Within HSE06 hybrid DFT, the scandium-scandium pair (Sc_Mg–Sc_Mg) in magnesium oxide (charge-state-specific ground-state geometry) (remark: the pair may not be bound; not checked against measurements) is found to have a shift of the defect formation energy on -1.5% hydrostatic volume change, q = +2, Fermi level pinned at the valence band maximum of 168 meV, a shift of the defect formation energy on +1.5% hydrostatic volume change, q = +2, Fermi level pinned at the valence band maximum of -157 meV, a strain-induced change in formation energy of the defect in charge state +2 with the Fermi level at the valence band maximum, most favourable orientation, (001) biaxial strain of -2% of 424 meV, a strain-induced change in formation energy of the defect in charge state +2 with the Fermi level at the valence band maximum, most favourable orientation, (001) biaxial strain of +2% of -217 meV, a formation enthalpy change of the defect in charge state +2 with uniaxial loading along [110] to -1% strain, preferred orientation, Fermi energy at the valence-band edge of 135 meV and a formation enthalpy change of the defect in charge state +2 with uniaxial loading along [110] to +1% strain, preferred orientation, Fermi energy at the valence-band edge of 18 meV.
Zn on Al's site next to interstitial H in alpha-Al2O3 (R-3c) (in its lowest form at each charge) was studied in HSE06 hybrid DFT (remark: the supercell may bias an open shell's anisotropy; not checked against measurements), where its shift of the defect formation energy on -1.5% hydrostatic volume change, q = +2, Fermi level pinned at the valence band maximum equals 266 meV, its shift of the defect formation energy on +1.5% hydrostatic volume change, q = +2, Fermi level pinned at the valence band maximum equals -265 meV, its formation energy at -2% (001) biaxial strain relative to the unstrained crystal, charge state +2, Fermi level at the valence band maximum equals 717 meV, its formation energy at +2% (001) biaxial strain relative to the unstrained crystal, charge state +2, Fermi level at the valence band maximum equals -301 meV, its formation enthalpy change of the defect in charge state +2 with uniaxial loading along [100] to -1% strain, preferred orientation, Fermi energy at the valence-band edge equals 119 meV and its formation enthalpy change of the defect in charge state +2 with uniaxial loading along [100] to +1% strain, preferred orientation, Fermi energy at the valence-band edge equals -68 meV.
Within HSE06 hybrid DFT, a zinc divacancy (V_Zn–V_Zn) in zinc selenide (charge-state-specific ground-state geometry) (remark: the pair may not be bound; not checked against measurements) is found to have a shift of the defect formation energy on -1.5% hydrostatic volume change, q = -3, Fermi level pinned at the valence band maximum of -127 meV, a shift of the defect formation energy on +1.5% hydrostatic volume change, q = -3, Fermi level pinned at the valence band maximum of 94 meV, a strain-induced change in formation energy of the defect in charge state -3 with the Fermi level at the valence band maximum, most favourable orientation, (001) biaxial strain of -2% of -377 meV, a strain-induced change in formation energy of the defect in charge state -3 with the Fermi level at the valence band maximum, most favourable orientation, (001) biaxial strain of +2% of -224 meV, a formation enthalpy change of the defect in charge state -3 with uniaxial loading along [110] to -1% strain, preferred orientation, Fermi energy at the valence-band edge of -195 meV and a formation enthalpy change of the defect in charge state -3 with uniaxial loading along [110] to +1% strain, preferred orientation, Fermi energy at the valence-band edge of -62 meV.
Ag on Zn's site next to Ga on Zn's site in wurtzite ZnO (P63mc) (in its lowest form at each charge) was studied in HSE06 hybrid DFT (remark: not checked against measurements), where its shift of the defect formation energy on -1.5% hydrostatic volume change, q = +1, Fermi level pinned at the valence band maximum equals 98 meV, its shift of the defect formation energy on +1.5% hydrostatic volume change, q = +1, Fermi level pinned at the valence band maximum equals -96 meV, its formation energy at +2% (001) biaxial strain relative to the unstrained crystal, charge state +1, Fermi level at the valence band maximum equals -283 meV, its formation enthalpy change of the defect in charge state +1 with uniaxial loading along [100] to -1% strain, preferred orientation, Fermi energy at the valence-band edge equals 39 meV and its formation enthalpy change of the defect in charge state +1 with uniaxial loading along [100] to +1% strain, preferred orientation, Fermi energy at the valence-band edge equals -48 meV.
Within HSE06 hybrid DFT, the magnesium-fluorine pair (Mg_Si–F_C) in 4H-silicon carbide (P6_3mc, no. 186) (charge-state-specific ground-state geometry) (remark: not checked against measurements) is found to have a shift of the defect formation energy on -1.5% hydrostatic volume change, q = -1, Fermi level pinned at the valence band maximum of 222 meV, a shift of the defect formation energy on +1.5% hydrostatic volume change, q = -1, Fermi level pinned at the valence band maximum of -225 meV, a formation energy at -2% (001) biaxial strain relative to the unstrained crystal, charge state -1, Fermi level at the valence band maximum of 33 meV, a formation energy at +2% (001) biaxial strain relative to the unstrained crystal, charge state -1, Fermi level at the valence band maximum of -365 meV, a formation enthalpy change of the defect in charge state -1 with uniaxial loading along [100] to -1% strain, preferred orientation, Fermi energy at the valence-band edge of -116 meV and a formation enthalpy change of the defect in charge state -1 with uniaxial loading along [100] to +1% strain, preferred orientation, Fermi energy at the valence-band edge of -122 meV.
Within HSE06 hybrid DFT, the vacancy-tellurium pair (V_In–Te_As) in CuAu-I ordered As2GaIn (atomically ordered alloy, global-minimum geometry for each charge state q) (remark: the spin is unsure; not checked against measurements) is found to have a ΔEf (q = 0) at a hydrostatic volume change ΔV/V0 = -1.5% of -78 meV, a ΔEf (q = 0) at a hydrostatic volume change ΔV/V0 = +1.5% of 58 meV, a ΔE_form (-2% biaxial strain, (001) plane, q = 0) of -316 meV, a ΔE_form (+2% biaxial strain, (001) plane, q = 0) of 184 meV, a ΔE_form (-1% strain, uniaxial stress ∥ [100] of tetragonal cell, q = 0, most stable orientation) of -78 meV and a ΔE_form (+1% strain, uniaxial stress ∥ [100] of tetragonal cell, q = 0, most stable orientation) of 43 meV.
Within HSE06 hybrid DFT, the tantalum-germanium pair (Ta_Zr–Ge_Zr) in monoclinic zirconia (P2_1/c, no. 14) (charge-state-specific ground-state geometry) (remark: not checked against measurements) is found to have a shift of the defect formation energy on -1.5% hydrostatic volume change, q = +1, Fermi level pinned at the valence band maximum of -153 meV, a shift of the defect formation energy on +1.5% hydrostatic volume change, q = +1, Fermi level pinned at the valence band maximum of 129 meV, a formation energy at -2% (001) biaxial strain relative to the unstrained crystal, charge state +1, Fermi level at the valence band maximum of -710 meV, a formation energy at +2% (001) biaxial strain relative to the unstrained crystal, charge state +1, Fermi level at the valence band maximum of 476 meV, a change in defect formation energy at -1% strain under uniaxial stress along [100], charge state +1, Fermi level at the VBM of -94 meV and a change in defect formation energy at +1% strain under uniaxial stress along [100], charge state +1, Fermi level at the VBM of 97 meV.
The yttrium-fluorine pair (Y_Hf–F_O) in HZO (Pc, no. 7) (atomically ordered alloy, global-minimum geometry for each charge state q) was studied in HSE06 hybrid DFT (remark: not checked against measurements), where its ΔEf (q = 0) at a hydrostatic volume change ΔV/V0 = -1.5% equals 138 meV, its ΔEf (q = 0) at a hydrostatic volume change ΔV/V0 = +1.5% equals -134 meV, its ΔE_form (-2% biaxial strain, (001) plane, q = 0) equals 229 meV, its ΔE_form (+2% biaxial strain, (001) plane, q = 0) equals -215 meV, its change in defect formation energy at -1% strain under uniaxial stress along [100], charge state 0 equals 38 meV and its change in defect formation energy at +1% strain under uniaxial stress along [100], charge state 0 equals -37 meV.
Within HSE06 hybrid DFT, Ca on La's site next to interstitial H in rhombohedral LaAlO3 (R-3c) (in its lowest form at each charge) (remark: rough, as the host's stress is far from linear; the pair may not be bound; not checked against measurements) is found to have a shift of the defect formation energy on -1.5% hydrostatic volume change, q = -2, Fermi level pinned at the valence band maximum of 93 meV, a shift of the defect formation energy on +1.5% hydrostatic volume change, q = -2, Fermi level pinned at the valence band maximum of -94 meV, a formation energy at +2% (001) biaxial strain relative to the unstrained crystal, charge state -2, Fermi level at the valence band maximum of -272 meV and a formation enthalpy change of the defect in charge state -2 with uniaxial loading along [100] to -1% strain, preferred orientation, Fermi energy at the valence-band edge of -189 meV.
Within HSE06 hybrid DFT, Al on Si's site next to B on Si's site in HfSiO4 (I41/amd) (in its lowest form at each charge) (remark: the supercell may bias an open shell's anisotropy; not checked against measurements) is found to have a shift of the defect formation energy on -1.5% hydrostatic volume change, q = -1, Fermi level pinned at the valence band maximum of -19 meV, a shift of the defect formation energy on +1.5% hydrostatic volume change, q = -1, Fermi level pinned at the valence band maximum of 9 meV, a formation energy at -2% (001) biaxial strain relative to the unstrained crystal, charge state -1, Fermi level at the valence band maximum of -58 meV, a formation energy at +2% (001) biaxial strain relative to the unstrained crystal, charge state -1, Fermi level at the valence band maximum of -10 meV, a formation enthalpy change of the defect in charge state -1 with uniaxial loading along [100] to -1% strain, preferred orientation, Fermi energy at the valence-band edge of -42 meV and a formation enthalpy change of the defect in charge state -1 with uniaxial loading along [100] to +1% strain, preferred orientation, Fermi energy at the valence-band edge of -30 meV.
Within HSE06 hybrid DFT, Si on Hf's site next to Ta on Hf's site in monoclinic HfO2 (P21/c) (in its lowest form at each charge) (remark: not checked against measurements) is found to have a shift of the defect formation energy on -1.5% hydrostatic volume change, q = -1, Fermi level pinned at the valence band maximum of 96 meV, a shift of the defect formation energy on +1.5% hydrostatic volume change, q = -1, Fermi level pinned at the valence band maximum of -77 meV, a formation energy at -2% (001) biaxial strain relative to the unstrained crystal, charge state -1, Fermi level at the valence band maximum of -132 meV, a formation energy at +2% (001) biaxial strain relative to the unstrained crystal, charge state -1, Fermi level at the valence band maximum of -28 meV, a change in defect formation energy at -1% strain under uniaxial stress along [100], charge state -1, Fermi level at the VBM of 104 meV and a change in defect formation energy at +1% strain under uniaxial stress along [100], charge state -1, Fermi level at the VBM of -107 meV.
Within HSE06 hybrid DFT, the vacancy-iron pair (V_Ga–Fe_Ga) in gallium nitride (charge-state-specific ground-state geometry) (remark: the spin is unsure; not checked against measurements) is found to have a shift of the defect formation energy on -1.5% hydrostatic volume change, q = -1, Fermi level pinned at the valence band maximum of 60 meV, a shift of the defect formation energy on +1.5% hydrostatic volume change, q = -1, Fermi level pinned at the valence band maximum of -76 meV, a formation energy at -2% (001) biaxial strain relative to the unstrained crystal, charge state -1, Fermi level at the valence band maximum of -31 meV, a formation energy at +2% (001) biaxial strain relative to the unstrained crystal, charge state -1, Fermi level at the valence band maximum of -289 meV, a formation enthalpy change of the defect in charge state -1 with uniaxial loading along [100] to -1% strain, preferred orientation, Fermi energy at the valence-band edge of -39 meV and a formation enthalpy change of the defect in charge state -1 with uniaxial loading along [100] to +1% strain, preferred orientation, Fermi energy at the valence-band edge of -60 meV.
Manganese substituting for boron in zinc blende boron arsenide (charge-state-specific ground-state geometry) was studied in HSE06 hybrid DFT (remark: not checked against measurements), where its shift of the defect formation energy on -1.5% hydrostatic volume change, q = -1, Fermi level pinned at the valence band maximum equals 248 meV, its shift of the defect formation energy on +1.5% hydrostatic volume change, q = -1, Fermi level pinned at the valence band maximum equals -244 meV, its strain-induced change in formation energy of the defect in charge state -1 with the Fermi level at the valence band maximum, most favourable orientation, (001) biaxial strain of -2% equals 374 meV, its strain-induced change in formation energy of the defect in charge state -1 with the Fermi level at the valence band maximum, most favourable orientation, (001) biaxial strain of +2% equals -704 meV, its formation enthalpy change of the defect in charge state -1 with uniaxial loading along [110] to -1% strain, preferred orientation, Fermi energy at the valence-band edge equals 48 meV and its formation enthalpy change of the defect in charge state -1 with uniaxial loading along [110] to +1% strain, preferred orientation, Fermi energy at the valence-band edge equals -174 meV.
Within HSE06 hybrid DFT, the zinc-germanium pair (Zn_Ga–Ge_Ga) in β-gallium oxide (C2/m, no. 12) (charge-state-specific ground-state geometry) (remark: not checked against measurements) is found to have a ΔEf (q = 0) at a hydrostatic volume change ΔV/V0 = -1.5% of 26 meV, a ΔEf (q = 0) at a hydrostatic volume change ΔV/V0 = +1.5% of -28 meV, a ΔE_form (-2% biaxial strain, (001) plane, q = 0) of 44 meV, a ΔE_form (+2% biaxial strain, (001) plane, q = 0) of -62 meV, a change in defect formation energy at -1% strain under uniaxial stress along [100], charge state 0 of 7 meV and a change in defect formation energy at +1% strain under uniaxial stress along [100], charge state 0 of -8 meV.
Within HSE06 hybrid DFT, the zinc-magnesium pair (Zn_In–Mg_In) in cubic indium oxide (charge-state-specific ground-state geometry) (remark: the pair may not be bound; not checked against measurements) is found to have a shift of the defect formation energy on -1.5% hydrostatic volume change, q = -2, Fermi level pinned at the valence band maximum of -99 meV, a shift of the defect formation energy on +1.5% hydrostatic volume change, q = -2, Fermi level pinned at the valence band maximum of 83 meV, a strain-induced change in formation energy of the defect in charge state -2 with the Fermi level at the valence band maximum, most favourable orientation, (001) biaxial strain of -2% of -223 meV, a strain-induced change in formation energy of the defect in charge state -2 with the Fermi level at the valence band maximum, most favourable orientation, (001) biaxial strain of +2% of 28 meV, a formation enthalpy change of the defect in charge state -2 with uniaxial loading along [110] to -1% strain, preferred orientation, Fermi energy at the valence-band edge of -42 meV and a formation enthalpy change of the defect in charge state -2 with uniaxial loading along [110] to +1% strain, preferred orientation, Fermi energy at the valence-band edge of 6 meV.
Within HSE06 hybrid DFT, F on O's site next to P on Si's site in Si2N2O (Cmc21) (in its lowest form at each charge) (remark: the supercell may bias an open shell's anisotropy; not checked against measurements) is found to have a shift of the defect formation energy on -1.5% hydrostatic volume change, q = +1, Fermi level pinned at the valence band maximum of 36 meV, a shift of the defect formation energy on +1.5% hydrostatic volume change, q = +1, Fermi level pinned at the valence band maximum of -48 meV, a formation energy at -2% (001) biaxial strain relative to the unstrained crystal, charge state +1, Fermi level at the valence band maximum of 95 meV, a formation energy at +2% (001) biaxial strain relative to the unstrained crystal, charge state +1, Fermi level at the valence band maximum of -239 meV, a change in defect formation energy at -1% strain under uniaxial stress along [100], charge state +1, Fermi level at the VBM of 11 meV and a change in defect formation energy at +1% strain under uniaxial stress along [100], charge state +1, Fermi level at the VBM of -22 meV.
Within HSE06 hybrid DFT, mercury substituting for gallium in gallium phosphide (charge-state-specific ground-state geometry) (remark: not checked against measurements) is found to have a shift of the defect formation energy on -1.5% hydrostatic volume change, q = -1, Fermi level pinned at the valence band maximum of 69 meV, a shift of the defect formation energy on +1.5% hydrostatic volume change, q = -1, Fermi level pinned at the valence band maximum of -68 meV, a strain-induced change in formation energy of the defect in charge state -1 with the Fermi level at the valence band maximum, most favourable orientation, (001) biaxial strain of -2% of 18 meV, a strain-induced change in formation energy of the defect in charge state -1 with the Fermi level at the valence band maximum, most favourable orientation, (001) biaxial strain of +2% of -246 meV, a formation enthalpy change of the defect in charge state -1 with uniaxial loading along [110] to -1% strain, preferred orientation, Fermi energy at the valence-band edge of -36 meV and a formation enthalpy change of the defect in charge state -1 with uniaxial loading along [110] to +1% strain, preferred orientation, Fermi energy at the valence-band edge of -60 meV.
Within HSE06 hybrid DFT, the lithium-hafnium pair (Li_Al–Hf_Al) in aluminum nitride (charge-state-specific ground-state geometry) (remark: not checked against measurements) is found to have a shift of the defect formation energy on -1.5% hydrostatic volume change, q = +1, Fermi level pinned at the valence band maximum of 219 meV, a shift of the defect formation energy on +1.5% hydrostatic volume change, q = +1, Fermi level pinned at the valence band maximum of -222 meV, a formation energy at -2% (001) biaxial strain relative to the unstrained crystal, charge state +1, Fermi level at the valence band maximum of 400 meV, a formation energy at +2% (001) biaxial strain relative to the unstrained crystal, charge state +1, Fermi level at the valence band maximum of -507 meV, a formation enthalpy change of the defect in charge state +1 with uniaxial loading along [100] to -1% strain, preferred orientation, Fermi energy at the valence-band edge of 67 meV and a formation enthalpy change of the defect in charge state +1 with uniaxial loading along [100] to +1% strain, preferred orientation, Fermi energy at the valence-band edge of -88 meV.